r²SCAN+rVV10 predicts that Ca3La2UP6 [C2/m] has an energy separation ΔE to the next valence band of 0.22 eV.
r2SCAN meta-GGA gives SrCu₄Sn [F4̄3m] an energy separation ΔE to the next valence band of 1.40 eV.
r²SCAN+rVV10 predicts that C₁₀H₁₂O₄S [P2₁] has an energy separation ΔE to the next valence band of 0.00 eV.
r²SCAN+rVV10 predicts that Rb₃Sc₂InS₆ [C2/m] has an energy separation ΔE to the next valence band of 0.00 eV.
r2SCAN meta-GGA gives BiRhO₃ [Cmcm] an energy separation ΔE to the next valence band of 0.36 eV.
r2SCAN meta-GGA gives Sc₃SbO₇ [C222₁] an energy separation ΔE to the next valence band of 0.23 eV.
r2SCAN meta-GGA predicts that Li₂BaSnS₄ [I4̄2m] has an energy separation ΔE to the next valence band of 0.32 eV.
r²SCAN+rVV10 gives Ba₂ZnGeO [P2₁/m] an energy separation ΔE to the next valence band of 0.14 eV.
r2SCAN meta-GGA gives TlAg₂AsO₄ [I4̄2m] an energy separation ΔE to the next valence band of 0.69 eV.
r2SCAN meta-GGA gives Lu₂Ge₂O₇ [P1̄] an energy separation ΔE to the next valence band of 0.00 eV.
r2SCAN meta-GGA gives K₂SrPbO₄ [P2/m] an energy separation ΔE to the next valence band of 0.00 eV.
r2SCAN meta-GGA gives Cs₃KF₄ [Cmmm] an energy separation ΔE to the next valence band of 0.00 eV.
r2SCAN meta-GGA predicts that KNa₃Ag₂P₂ [Pm] has an energy separation ΔE to the next valence band of 0.07 eV.
r²SCAN+rVV10 predicts that TlZnSbCl₆ [P312] has an energy separation ΔE to the next valence band of 1.08 eV.
r²SCAN+rVV10 predicts that KNaGe₂Cl₆ [C2/c] has an energy separation ΔE to the next valence band of 0.00 eV.
r²SCAN+rVV10 gives Ca2InGaSe5 [Cmc21] an energy separation ΔE to the next valence band of 0.02 eV.
r²SCAN+rVV10 gives PSe [C2/m] an energy separation ΔE to the next valence band of 1.34 eV.
r²SCAN+rVV10 predicts that MoSe2 [P-6m2] has an energy separation ΔE to the next valence band of 1.27 eV.
r2SCAN meta-GGA gives HfZr₂Ni₄Bi₄ [I4̄2m] an energy separation ΔE to the next valence band of 0.00 eV.
r²SCAN+rVV10 gives C₁₉H₁₅BrN₂O [P1̄] an energy separation ΔE to the next valence band of 0.04 eV.
r2SCAN meta-GGA gives BaLa₂ZnO₅ [I4/mcm] an energy separation ΔE to the next valence band of 0.00 eV.
r2SCAN meta-GGA gives CsCdAsO₄ [P2₁/m] an energy separation ΔE to the next valence band of 0.00 eV.
r2SCAN meta-GGA predicts that BaNiS₂ [Cmcm] has an energy separation ΔE to the next valence band of 0.37 eV.
r²SCAN+rVV10 predicts that CoH₄C₆O₃ [P1̄] has an energy separation ΔE to the next valence band of 0.53 eV.